Computed values

one Ti adatom on unsupported puckered single-layer SnSe by HSE06 (remark: the same atoms are lower as another defect; such sites, shapes and spins missed their lab check) -> height of the Ti atom above the outermost atomic plane (q = -2) 0.07 angstrom, Q_B(Ti) at q = -2 1.14 e